Simulation summary

Q: What does HSE12s give for the (001) facet of TiNa2O3 in C2/c (film thickness 10.0 Å)?
A: The valence band maximum below the vacuum level is 6.29 eV.

Task: estimate the HISS result for the (110) facet of MgCaF4 in C2/c (film thickness 9.6 Å).
Answer: valence band maximum below the vacuum level 9.66 eV

Q: What does r2SCAN+D3(BJ)-ATM+SOC give for the (001) facet of lisiguangite (BiPtCuS3) (film thickness 12.5 Å)?
A: The valence band maximum below the vacuum level is 5.06 eV.

Q: What does HISS give for a sheet of ordered ReS0.5Se0.5Te in P-1 (1-layer-thick film)?
A: The valence band maximum below the vacuum level is 5.66 eV.